{"compound": "Ta2Ti4O13", "space_group": "C2/c", "method": "r²SCANh", "static dielectric constant": 185.9}
{"compound": "NbTaO5", "space_group": "P-1", "method": "DD-r²SCANH with spin-orbit coupling", "difference between the lowest direct and fundamental band gaps (E_dir − Eg) in DD-r2SCANH [eV]": 0.14}
{"compound": "MgH2Te2", "space_group": "P-3m1", "method": "r²SCAN+rVV10 with independent particles and HSE06's gap, at long wavelengths", "long-wavelength birefringence in the independent-particle approximation": 0.060, "index of refraction n(λ → ∞) at the independent-particle level": 2.28}
{"compound": "CaScB3O7", "space_group": "P21", "method": "r2SCAN", "formation energy per atom [eV/atom]": -3.06}
{"compound": "GeSiAs2", "space_group": "P2/m", "method": "a fit to the RPA's screening (on r²SCAN's bands)", "range-separation parameter of the model dielectric function [Å⁻¹]": 1.05}
{"compound": "FeKS2", "space_group": "Pbca", "system": "(001) face", "method": "r2SCAN", "specific surface energy [J/m²]": 0.46}
{"compound": "ZrNb2WO20As4", "space_group": "P4", "system": "carriers: holes", "method": "HSE06 with spin-orbit coupling where it matters, averaged at 300 K, over all directions", "average effective mass of holes with the HSE06 hybrid functional [m0]": 0.62}
{"compound": "LaPbNaTe3", "space_group": "Imm2", "method": "r²SCAN+rVV10", "volume per atom [Å^3/atom]": 34.2}
{"compound": "Ga2NiLi", "space_group": "P4/mmm", "method": "r²SCAN+rVV10, from the optical spectrum", "ωp,intra [eV]": 6.30}
{"compound": "Sc2LuNdO6", "space_group": "Pmn2_1", "method": "r2SCAN", "high-frequency dielectric constant ε∞ (r2SCAN)": 4.46}
{"compound": "SnZrBa3O6", "space_group": "R-3", "method": "r2SCAN", "calculated band gap [eV]": 1.86}
{"compound": "Bi2Na3K3", "space_group": "P-3m1", "method": "r²SCAN+rVV10", "total magnetic moment per atom [μ_B/atom]": 0.00}
{"compound": "V2Mo2O11", "space_group": "Imm2", "method": "r²SCAN+rVV10", "remark": "without LO-TO splitting", "highest optical phonon frequency at Γ [cm⁻¹]": 1038}
{"compound": "Ge5Si3", "space_group": "P63mc", "method": "HSE06", "volume per atom [Å^3/atom]": 21.7}
{"compound": "HgS", "space_group": "Pnma", "system": "temperature: 600, bands: hse06, doping: 19", "method": "Boltzmann transport with scattering in proportion to the density of states (r²SCAN's bands fitted to HSE06's, with spin-orbit coupling)", "S (ne = 10¹⁹ cm⁻³, T = 600 K, τ⁻¹ ∝ DOS) [uV/K]": -400, "p-type Seebeck coefficient S (10¹⁹ cm⁻³, 600 K, DOS-proportional scattering) [uV/K]": 490}
{"compound": "NiCoSi", "space_group": "C2/m", "system": "(112) face", "method": "r2SCAN", "specific surface energy [J/m²]": 2.09}